At the PBEsol level, Ge<sub>2</sub>ZrTiO<sub>6</sub> in #160 shows a lattice constant a of 5.632 Å, a lattice constant c of 14.26 Å, a density of 4.836 g/cm³, a mean distance to the nearest neighbour of 1.945 Å, a shortest distance from Zr to its first shell of neighbours of 1.982 Å and a longest distance from Zr to its first shell of neighbours of 2.231 Å.
At the PBEsol level, PdNiGeSi in Pm (+3% biaxial strain in the (001) plane) shows a density of states within about 0.2 eV of the Fermi level of 0.258 states/eV per atom, an energy relative to the unstrained cell of 16.45 meV/atom and a mean in-plane stress, positive in tension of 6.072 GPa.
At the PBE level, a two-dimensional (2D) nanosheet of NiO<sub>8</sub>I<sub>2</sub> shows a net moment of 0.2 μB per atom.
According to PBEsol, Ti<sub>3</sub>MoSi<sub>3</sub>Ge in #6 (under biaxial strain of +2% in the (001) plane) has a lattice constant a of 4.535 Å, a lattice constant b of 3.562 Å, a lattice constant c of 7.398 Å, a density of 5.511 g/cm³, a mean distance to the nearest neighbour of 2.550 Å and a shortest distance from Ti to its first shell of neighbours of 2.509 Å.
According to r2SCAN, CaGaGeH in #156 (+2% equibiaxial strain in (0001), other strain components zero) has a lowest optical phonon at the zone centre (negative if imaginary) of 130.5 cm⁻¹.
At the r2SCAN level, Pb3Sn2Se2Te3 in I4mm (+1.5% uniaxial strain along [110]) shows a mean electron mass of 0.41 electron masses.
According to PBE, Na<sub>2</sub>VAlO<sub>4</sub> in #12 (FM state) has a lattice constant a of 10.89 Å, a lattice constant b of 2.915 Å, a lattice constant c of 5.217 Å, a density of 3.816 g/cm³, a mean distance to the nearest neighbour of 2.072 Å and a β of the conventional cell of 99.27 °.
According to PBE, cubic perovskite barium titanate has a lattice constant a of 4.027 Å, a density of 5.928 g/cm³ and a mean distance to the nearest neighbour of 2.180 Å. In experiments on it, a = 4.01 Å (cubic, above 120 C) and the density is 6.02 g/cm³ (cubic).
At the PBEsol level, CrTiCN in #8 (under biaxial strain of -2.4% in the (001) plane) shows a net moment of 0.0 μB per atom.
At the r2SCAN level, PbLa<sub>2</sub>ZrO<sub>6</sub> in #14 (remark: doubtful: it includes the strain energy of another functional's geometry) shows an energy of formation of -3.2 eV per atom.
At the PBE+D3(BJ) level, W<sub>2</sub>Mo<sub>2</sub>S<sub>5</sub>Se<sub>3</sub> in #6 (uniaxially strained by +2.4% along [100]) shows a hole mass (harmonic mean over directions) of 0.746 m_e, an energy relative to the unstrained cell of 6.394 meV/atom and a uniaxial stress, positive in tension of 4.673 GPa.
At the PBE level, PrMn<sub>3</sub>NiC in #191 shows an energy of formation of 0.0 eV per atom.